According to DFT-r2SCAN, Cs2Rb4Zn2O5 (C2/m) has a nearest neighbours (Zn–O) of 1.87 Å, a nearest neighbours (Rb–O) of 2.73 Å and a nearest neighbours (Cs–O) of 3.07 Å.